First-principles data

We ran HSE06 on N on O's site in amorphous InGaZnO4 of low density (5.53 g/cm³) (at an O site originally bonded to Ga at 1.88 Å, Zn at 1.99 Å, Ga at 2.02 Å, In at 2.31 Å) (remark: a learned potential made the glass; not checked against measurements, and a related check on crystals missed; a single hole may be bound too weakly; one site in one model) and found that its effective correlation energy U is -1.14 eV.
When AlN in the flat-layer P6_3/mmc-type hexagonal structure (planarity imposed), 16.7% of cation sites occupied by B (epitaxially strained to the (0001) plane of the wurtzite phase at -1% biaxial strain, single Al40B8N48 SQS) is calculated with PBEsol (remark: not checked against measurements), the energy relative to the wurtzite film is 392.3 meV per formula unit.
We ran HSE06 on r²SCAN geometries on an In atom (bonded to 5 O; 2.75 Å from the defect) at interstitial H (charge +1; as a hydroxyl; nearest metals Zn at 2.4 Å, Ga at 2.5 Å, In at 2.6 Å, In at 2.7 Å and In at 2.7 Å) in a-InGaZnO (In:Ga:Zn = 2:1:1) (remark: such values missed their lab check, which had only other elements; a learned potential made the glass) and found that its quadrupole coupling C_Q of ¹¹⁵In is -244 MHz.
We ran r²SCAN+rVV10 on vacancy-compensated Al-doped Hf0.5Zr0.5O2 (monoclinic, P21/c) with 6.25% Al on cation sites and 1.56% vacancies on O sites (polar-phase (111) in-plane lattice, ε∥ = +2%, this phase in its lowest-energy epitaxial orientation, single quasirandom Hf15Zr15Al2O63 supercell) and found that its effective coordination number of Al is 5.4, its mean bond length of Al is 1.947 Å, its effective coordination number of Hf is 6.6, its mean bond length of Hf is 2.121 Å, its effective coordination number of Zr is 6.6 and its mean bond length of Zr is 2.130 Å.
We ran rev-vdW-DF2//r²SCAN+rVV10 on the etch step *GaCl2 + *N + HF(g) + HF(g) → *GaCl2-F + *N-H + HF(g) (HF splitting its H-F bond over GaCl2 and N, with a second HF as the proton's relay) on GaN(0001), with three Cl for every four top Ga atoms (1.05 nm^2 surface supercell) (remark: not checked against measurements; other bonds change too; the polar slab has an unscreened field; the product isn't quite the equation's) and found that its reaction energy (from the separated reactants to the separated products) is 0.79 eV and its reaction energy (from the separated reactants to the adsorbed products, before desorption) is 0.71 eV.
We ran rev-vdW-DF2 on the transition state of carbon in-diffusion at the silicon-terminated IrSi(011) surface (axes b < a < c, 1.3 C atoms/nm², between its most stable site on the surface and that up to 2.15 Å deep) and found that its vibrational frequency of C in the fixed host (lower of two modes across the path) is 451 cm⁻¹ and its vibrational frequency of C in the fixed host (higher of two modes across the path) is 613 cm⁻¹.
When the reaction NbF5(CO)⁺(g, rearranged) → NbF4(CO)⁺(g) + F(g) is calculated with ωB97M-V//ωB97X-D3(BJ) (remark: not checked against measurements), the dissociation energy at 0 K is 1.23 eV.
We ran optB88-vdW//rev-vdW-DF2 on splitting of chemisorbed MoO2Br into adsorbed MoOBr and an oxygen adatom on Si-terminated MoSi2(112) with the tetragonal structure (remark: this method puts whole depositions too far uphill; the surface itself rearranges) and found that its reaction energy (each species adsorbed separately) is -0.13 eV.
We ran r2SCAN on an O atom (bonded to 4 Ga; 2.21 Å from the defect) at an O vacancy holding two H (charge 0; as two H on metals; the missing O was bonded to 3 Ga; nearest metals Ga at 1.7 Å, Ga at 1.9 Å, Ga at 2.1 Å, Ga at 2.9 Å and Ga at 3.2 Å) in amorphous Ga2O3 (remark: not checked against measurements; a learned potential made the glass; with the core hole its sign may differ) and found that its initial-state O 1s binding-energy shift (relative to its element's mean in the defect-free film) is -0.02 eV and its initial-state O 1s binding-energy shift (relative to the same atom without the defect) is 0.12 eV.
When gaseous GaCl2(NCO) is calculated with PBE0-D3(BJ), the Ga-Cl distance (centre to ligand) is 2.104 Å, the Ga-N distance (centre to ligand) is 1.802 Å, the intrinsic atomic orbital charge on the central Ga is 0.97 e and the Bader charge on the central Ga is 1.70 e.
We ran optB88-vdW//r²SCAN+rVV10 on tricarbonyl(trimethylenemethane)ruthenium adsorbed on a full inhibitor layer of hexafluoroacetylacetone (enol) (bound by Hhfac → C5HO2F6* + ½ H2; 2.7 per nm²) on bare Cu(111) (1.48 nm² cell) (remark: not checked against measurements) and found that its molecular adsorption energy (negative if bound) is -0.53 eV.
We ran HSE06 on r²SCAN+rVV10 geometries on ZnO in the flat-layer P6_3/mmc-type hexagonal structure (planarity imposed), 8.33% of cation sites occupied by Be (fully relaxed, single Zn44Be4O48 SQS) (remark: this method missed its lab check) and found that its theoretical band gap (counting any defect levels) is 2.9 eV.